Calculated properties

1. reaction 1/3 Ru3(CO)12(g) + Al(CH3)3(g) → RuAl(s) + 3/2 C2H6(g) + 4 CO(g): ωB97M-V with measured sublimation enthalpies and rev-vdW-DF2's formation energy of the solid (remark: this method missed its lab check) reaction enthalpy at 298 K -0.49 eV
2. gaseous Cr(CO)4(NMe3)⁻, anion of: tetracarbonyl(trimethylamine)chromium: ωB97M-V//ωB97X-D3(BJ) ground-state spin multiplicity 2
3. monoclinic HfO2 (space group P21/c), S on O's site next to S on O's site, charge -1, spin 1/2, on the O site with 3 Hf at a mean 2.08 Å and the O site with 3 Hf at a mean 2.08 Å, about C1 symmetry, nucleus: O with 4 Hf at 2.11 to 2.26 Å, 2.11 Å from the atom with the most spin: HSE06 hybrid DFT principal ¹⁷O hyperfine value (smallest in size) 1.44 MHz, principal ¹⁷O hyperfine value (middle in size) 2.08 MHz, principal ¹⁷O hyperfine value (largest in size) -18.3 MHz, core-polarization part of the isotropic ¹⁷O hyperfine coupling 4.12 MHz
4. rutile SnO2, scandium replacing tin (ScSn), charge +1, spin 1, about C2v symmetry, nucleus: Sc with 6 O at 2.01 to 2.27 Å, part of the defect, 2.27 Å from the atom with the most spin: r2SCAN on HSE06 geometries (remark: not checked against measurements) quadrupole coupling eQVzz/h of ⁴⁵Sc -28.5 MHz
5. free-standing ZrO2 slab (parent phase: polar orthorhombic Pca21, orientation: (001), cation layers: 6), polar axis c, 1×2 cell, with 2 × (OH⁻ added on the positive face and H⁺ added on the negative face), doped with 1 La for Zr and 1 F for O per 53 Å² cell, dopants in the outermost cation layer at the polarization's positive face: one-shot HSE06 on r2SCAN+rVV10 orbitals and geometries (remark: the same calculation in r2SCAN+rVV10 missed its lab check; includes a rearrangement of a face with the dopants in the middle) segregation energy from the film's middle (negative if favorable) -1.225 eV per La
6. ZrF4 (β polymorph), (-111) surface, ligand transfer F* + Ga(CH3)3 → CH3* + GaF(CH3)2, which hands CH3 to a top Zr atom (originally bonded to 6 F), 1.80 nm² cell: r2SCAN+rVV10 (remark: this method missed its lab check on barriers; a higher saddle may lie on the way; a lower path may exist; a more strongly bound state lies off this path) overall barrier (largest rise from any state to a later one, desorption included) 1.74 eV
7. melt-quenched amorphous InGaZnO4 (quench rate 270 K/ps), O atom (bonded to 2 In, 1 Ga and 1 Zn; 3.98 Å from the defect) at an O vacancy holding one H (charge -1; as H on metal; the missing O was bonded to 1 In, 1 Ga and 2 Zn; nearest metals Ga at 1.7 Å, Zn at 1.9 Å, In at 2.1 Å, Zn at 2.2 Å and Zn at 3.4 Å): r2SCAN meta-GGA (remark: such values missed their lab check; a learned potential made the glass; metals trap two of the electrons, and in HSE06 such forms are almost never as stable as charge +1; the sign means little, as η is near 1) quadrupole coupling C_Q of ¹⁷O 2.85 MHz, field-gradient asymmetry η 0.94
8. (0001)-oriented α-Al2O3 with its surface hydroxylated to 15.3 bridging OH per nm², O atom (in a molecule with no bond to the surface; bonded to C and Si; accepting 2 H bonds from O) of intact adsorbed SiMe3(OMe), coverage 0.73 per nm²: r2SCAN+rVV10 bond length O-C 1.43 Å, bond length O-Si 1.67 Å, shortest hydrogen-bond length from H to its acceptor (accepted from O) 1.95 Å, height above the adsorbate-free surface's top heavy atom 2.6 Å
9. amorphous indium-zinc oxide (1:5 In:Zn), O atom (bonded to 1 In and 3 Zn; 3.19 Å from the defect) at an O vacancy holding one H (charge +1; as H on metal; the missing O was bonded to 1 In and 3 Zn; nearest metals Zn at 2.1 Å, Zn at 2.2 Å, Zn at 2.4 Å, In at 2.4 Å and Zn at 3.1 Å): r2SCAN meta-GGA (remark: not checked against measurements; a learned potential made the glass; without the cell's charged background, about 0.2 eV higher per unit of positive charge; with the core hole its sign may differ) initial-state O 1s binding-energy shift (relative to its element's mean in the defect-free film) 0.13 eV, initial-state O 1s binding-energy shift (relative to the same atom without the defect) -0.13 eV
10. wurtzite GaN (space group P63mc), Fe on Ga's site next to interstitial F, charge -1, spin 5/2, about Cs symmetry, nucleus: Ga with 4 N at 1.90 to 1.96 Å, 3.2 Å from the atom with the most spin, mean of 2 alike: DD-PBE0 on HSE06 geometries quadrupole coupling eQVzz/h of ⁶⁹Ga -9.82 MHz, net spin on the atom (in its Voronoi cell) 0.008 electrons
11. the reaction (CH3)2NNH2* + O* → CH3N(CH2)NH2* + OH* on Ru(0001) precovered with 9.8 O per nm², 1.02 nm² cell: optB88-vdW//rev-vdW-DF2 (remark: the same calculation in rev-vdW-DF2 missed its lab check on clean surfaces' barriers) activation barrier from the separately adsorbed reactants 1.23 eV, energy of the transition state less that on the clean surface, both relative to the gas 0.46 eV
12. bare A face of GaAs(111) reconstructed with 2×2 periodicity, neutral Sb atom on As's site, 1.66 nm² cell: HSE06-D3(BJ)//r2SCAN+rVV10 (remark: r2SCAN+rVV10 missed its lab check) segregation energy from the sixth atomic layer to the second atomic layer (a fourfold site) (negative if favourable) -0.13 eV, segregation energy from the sixth atomic layer to the second atomic layer (a threefold site) (negative if favourable) -0.19 eV, segregation energy from the sixth atomic layer to the fourth atomic layer (negative if favourable) -0.06 eV
13. amorphous InGaZnO_x (In/Ga/Zn molar ratio 2/1/3), O atom (neighbours Ga at 1.88 Å (which has 5 O), Zn at 2.02 Å (5 O), In at 2.21 Å (6 O), In at 2.38 Å (4 O); 3.44 Å from the defect) at an O vacancy (charge 0; the missing O was bonded to 1 In, 1 Ga and 2 Zn; nearest metals Zn at 1.7 Å, In at 1.7 Å, Ga at 2.0 Å, Zn at 2.4 Å and Zn at 3.5 Å), 1 eV broadening, energy scale calibrated to ZnO's measured peak: r2SCAN with a full core hole (remark: such values missed their lab check; a learned potential made the glass; it may ionize in a larger cell; includes a lasting rearrangement of the glass) onset of the O K-edge absorption (where the cross-section reaches 0.25 Mb) 531.87 eV, centroid of the O K-edge absorption (over 528 to 548 eV) 538.41 eV, peak energy of the O K-edge absorption (1st of 3 peaks) 534.3 eV, peak energy of the O K-edge absorption (2nd of 3 peaks) 537.7 eV, peak energy of the O K-edge absorption (3rd of 3 peaks) 546.5 eV
14. Si2CN4 (space group Aea2, No. 41), vanadium replacing carbon: DD-RSH-CAM (remark: a charge may not be stable; this method missed its lab check on levels) emission width at 300 K (hole capture at charge -1) 1.06 eV
15. Si2Cl6 adsorbed on Si-terminated Mo3Si(110) precovered with 8.9 Si per nm², 1.35 nm² cell: r2SCAN+rVV10//rev-vdW-DF2 (remark: the same calculation in rev-vdW-DF2 missed its lab check on clean surfaces; it binds differently on the clean surface) change in adsorption energy from the clean surface (positive if weaker) 0.09 eV
16. clean Mo(110) surface, band of the antisymmetric Mo-O stretch of OH bonded to three Mo (one mode per cell) at the reacting site after the step H2O → OH* + H* (H2O dissociates at a bond to H), 1.1 nm² cell: r2SCAN+rVV10 (remark: such values missed their lab check in r2SCAN+rVV10; the product may have lower forms) harmonic wavenumber 304 cm-1, harmonic wavenumber with D in place of H 279 cm-1
17. amorphous Ga-Zn oxide (Ga:Zn = 1:5), O atom (bonded to 1 Ga and 3 Zn; 3.97 Å from the defect) at an O vacancy with one H 2.3 Å away (charge -1; as H on metal; the missing O was bonded to 1 Ga and 3 Zn; the metals nearest to the vacant site are Zn at 1.3 Å, Ga at 1.5 Å, Zn at 2.0 Å, Zn at 2.4 Å and Zn at 3.5 Å): LAK on r2SCAN geometries (remark: such values missed their lab check; a learned potential made the glass; metals trap two of the electrons, and in HSE06 such forms are almost never as stable as charge +1) quadrupole coupling C_Q of ¹⁷O 4.56 MHz
18. planar-constrained hexagonal h-GaN with 4.17% of the cations replaced by Be and 4.17% by Ge, stress-free, one quasi-random Ga44Be2Ge2N48 cell: r2SCAN+rVV10 mean Bader charge of Ga 1.71 e, mean Bader charge of Be 1.74 e, mean Bader charge of Ge 2.11 e, mean Bader charge of N -1.72 e
19. InAlP2 (P-4m2) at a substitutional Zn doping level of 1.4×10²¹/cm³ (12.5% of In positions), ordered alloy, periodic array of neutral dopants, at the undoped r2SCAN lattice, no spin-orbit coupling: HSE06 on r2SCAN geometries (remark: not checked against measurements) number of free holes per dopant 1, calculated band gap of the undoped host 2.265 eV
20. rock-salt MgO with 2 Li in place of Mg and 2 F in place of O in a 16 f.u. cell, lowest arrangement found, stress-free, space group Fmmm, pseudocubic axes a ≤ b ≤ c, single domain at 0 K and fixed strain: GGA-PBEsol (remark: not checked against measurements; r2SCAN+rVV10 misses the rise in permittivity seen in real (Be,Mg)O films) permittivity between fields of ±1 MV/cm (along a) 10.4, polarization induced by 1 MV/cm (along a) 0.83 μC/cm², energy density stored at 1 MV/cm (along a) 0.42 J/cm³
21. amorphous In-Ga-Zn oxide (In:Ga:Zn = 3:1:2), metal with a share of the trapped electrons at an O vacancy (charge 0): r2SCAN meta-GGA (remark: such values missed their lab check, which had only other elements; a learned potential made the glass; some sites may ionize in a larger cell; some sites include a lasting rearrangement of the glass) size of the quadrupole coupling C_Q of ¹¹⁵In (mean over 31 sites where that is In) 231 MHz, size of the quadrupole coupling C_Q of ¹¹⁵In (lowest of 31 sites where that is In) 96 MHz, size of the quadrupole coupling C_Q of ¹¹⁵In (highest of 31 sites where that is In) 562 MHz, scatter (1σ) of the size of the quadrupole coupling C_Q of ¹¹⁵In (over 31 sites where that is In) 105 MHz, size of the quadrupole coupling C_Q of ¹¹⁵In (mean over the 6 sites where it's bonded to 3 O) 314 MHz, size of the quadrupole coupling C_Q of ¹¹⁵In (mean over the 14 sites where it's bonded to 4 O) 233 MHz
22. free-standing (101) slab of tetragonal (P42/nmc) Hf0.5Zr0.5O2 with 6 cation layers, indexed on a 3.6 × 3.6 × 5.2 Å cell, Hf and Zr in alternate planes, with 2 H2O taken up on each face, doped with 1 La for Hf and 1 interstitial H per 45 Å² cell, dopants in the middle layers: LDA on r2SCAN+rVV10 geometries (remark: not checked against measurements) solution energy (taking up hexagonal La2O3 and H2O and giving off monoclinic HfO2) 0.297 eV per La
23. amorphous GeSe, one Ar atom, at one cell's bottleneck, in a ring of 8 Ge and 5 Se atoms, centred 1.97 Å from the nearest atom of the undisturbed glass, closest contact Ar to Se 2.93 Å, at the transition state: r2SCAN+rVV10 (remark: a learned potential made the glass; the top is approximate, as no saddle converged) harmonic wavenumber of the guest with the glass held still (highest mode) 190 cm-1, harmonic wavenumber of the guest with the glass held still (2nd highest mode) 160 cm-1
24. amorphous InGaZnO_x (In/Ga/Zn molar ratio 1/3/2), O atom (bonded to 2 Ga and 2 Zn; to 2 Ga and 1 Zn without the defect; 3.16 Å from the defect) at an O vacancy holding one H (charge +1; as H on metal; the missing O was bonded to 2 In, 1 Ga and 1 Zn; nearest metals In at 2.0 Å, Zn at 2.1 Å, In at 2.4 Å, Ga at 3.0 Å and Ga at 3.3 Å): r2SCAN meta-GGA (remark: not checked against measurements; a learned potential made the glass; without the cell's charged background, about 0.2 eV higher per unit of positive charge; with the core hole its sign may differ) initial-state O 1s binding-energy shift (relative to its element's mean in the defect-free film) 0.58 eV, initial-state O 1s binding-energy shift (relative to the same atom without the defect) 0.27 eV
25. reaction Ta(NH2)Cp2* → TaCp2* + NH2* on N-terminated ε-TaN(10-11): rev-vdW-DF2 (remark: this method missed its lab check) activation barrier from the adsorbed reactant 0.48 eV
26. otherwise H-covered Si(110), reaction H2O(g) → OH* + H* (dissociative adsorption) at two top atoms that face each other across a trough (bare Si and bare Si), 1.25 nm² cell: r2SCAN+rVV10 zero-point correction to the adsorption energy before reaction 0.03 eV, zero-point correction to the reaction energy (from the separated reactants to the product) 0.01 eV
27. HfZrO4 (space group Pc), Y on Zr's site, polar orthorhombic phase, Hf and Zr in alternate (001) planes, charge +1, spin 1, about C1 symmetry, nucleus: Hf with 7 O at 2.05 to 2.22 Å, 3.69 Å from the atom with the most spin: PBEsol on HSE06 geometries (remark: a lower, rearranged state exists) net spin on the atom (in its Voronoi cell) -0.013 electrons
28. cubic BN, carbon–vacancy defect pair (CN–VN), charge -1, spin 1/2, about Cs symmetry, nucleus: B with 3 N at 1.53 to 1.60 Å, with the most spin: DD-PBE0 on HSE06 geometries (remark: the sign means little, as η is near 1) quadrupole coupling eQVzz/h of ¹¹B 0.39 MHz
29. reaction Ru(CO)2* → Ru(CO)* + CO* on Ru/Si-terminated CsCl-type RuSi(110) precovered with 8.2 SiCl per nm², 0.97 nm² cell: r2SCAN+rVV10//rev-vdW-DF2 (remark: the same calculation in rev-vdW-DF2 missed its lab check on clean surfaces' barriers; the surface itself rearranges; the layer rearranges into a higher form than its reference, and a lower one may exist; the layer has a lower arrangement that the search missed; the barrier may be too high, as the path starts above the reactants' lowest state; the search may have missed a lower arrangement of the layer; the layer is metastable; no saddle was found on the path) energy of the proposed path's top above the adsorbed reactant 0.54 eV
30. HfSiO4 (space group I41/amd), Ti on Hf's site, charge -2, spin 1, about Cs symmetry, nucleus: Ti with 8 O at 2.12 to 2.71 Å, part of the defect and with the most spin: PBEsol on HSE06 geometries (remark: transition-metal guests' couplings missed their lab check; the orbital term is left out, and may be large) axial ⁴⁷Ti hyperfine coupling b (A∥ = a + 2b) -5.18 MHz
31. Ga2O3 (amorphous), O atom (bonded to 3 Ga at 1.86 to 1.89 Å), defect-free, quenched sample 7: HSE06 on r2SCAN geometries (remark: such values missed their lab check; a learned potential made the glass) quadrupole coupling C_Q of ¹⁷O 5.47 MHz
32. amorphous gallium-zinc oxide (1:2 Ga:Zn), O atom (bonded to 1 Ga and 3 Zn; 3.27 Å from the defect) at an O vacancy holding two H (charge +2; as one H on metal and a hydroxyl; the missing O was bonded to 2 Ga and 1 Zn; nearest metals Ga at 1.9 Å, Ga at 1.9 Å, Ga at 2.9 Å, Zn at 3.0 Å and Zn at 3.3 Å): LAK on r2SCAN geometries (remark: such values missed their lab check; a learned potential made the glass) quadrupole coupling C_Q of ¹⁷O 1.45 MHz